With SOGGA, we obtain for monoclinic In2GaAsPSb (Cm) (+1.12% shear strain between [100] and [010]) (remark: without LO-TO splitting) a highest-frequency Γ mode without LO–TO splitting of 341 cm-1.
Calculations on tau-MnAl (P4/mmm) (-0.8% biaxial strain in the (110) plane) with SCAN yield a density of electronic states g(E) within roughly 0.2 eV on either side of the Fermi level of 0.504 states/eV per atom, an average Fermi velocity of 5.256 10⁵ m/s, a spin polarization near the Fermi level of -47.33 %, a maximum local spin moment of 2.742 μ_B, an elastic strain energy of 0.043 meV atom⁻¹ and an average in-plane stress (tensile positive) of -1.669 GPa. When unstrained MnAl (τ, P4/mmm) is measured, the ordered moment is 1.94 μB (for Mn).
Calculations on Cs2NaInI4 (P2/m) with MVS yield an electron effective mass m* of 0.60 m_0.
Calculations on monoclinic Cu4Zr2Se3S3 (Cm) (-3% biaxial strain in the (001) plane) with PET-MAD-S 1.6 (machine-learned potential) yield an elastic strain energy of 12.65 meV atom⁻¹ and an average in-plane stress (tensile positive) of -3.473 GPa.
With N12-SX, we obtain for trigonal Sc2HfRu2 (P-3m1) a density of electronic states g(E) within roughly 0.2 eV on either side of the Fermi level of 0.488 states/eV per atom.
With PET-OMAD-S (machine-learned potential), we obtain for rhombohedral Hg3ZnSe3Te (R3m) a GH of 15.50 GPa, a VRH Young's modulus of 42.05 GPa, a second-order elastic constant C11 of 72.31 GPa, a second-order elastic constant C12 of 35.50 GPa, a second-order elastic constant C13 of 35.37 GPa and a second-order elastic constant C33 of 83.81 GPa.
With DFT (PBEsol), we obtain for BaZnInGa2 (Imm2) a B0 of 51 GPa.
Calculations on HfV3N2 (Amm2) with DFT (LDA) yield a calculated E_gap of 0.00 eV.
Calculations on orthorhombic Mo2RhNi (Pmmm) with RPA@r2SCAN yield a formation energy per atom of -0.07 eV per atom.
Calculations on monoclinic Nb4C2SeSTe2 (Cm) (+0.5% biaxial strain in the (100) plane) with HSE06+D3(BJ) yield a density of electronic states g(E) within roughly 0.2 eV on either side of the Fermi level of 0.108 states/eV per atom, an elastic strain energy of 0.826 meV atom⁻¹ and an average in-plane stress (tensile positive) of 1.596 GPa.
With r2SCAN+SOC, we obtain for tetragonal WCu4 (I4/mmm) a density of electronic states g(E) within roughly 0.2 eV on either side of the Fermi level of 0.394 states/eV per atom.
Calculations on tetragonal Hf5Cd (P4/mmm) (+1% uniaxial strain along [100]) with DFT (LDA) yield a density of electronic states g(E) within roughly 0.2 eV on either side of the Fermi level of 1.212 states/eV per atom.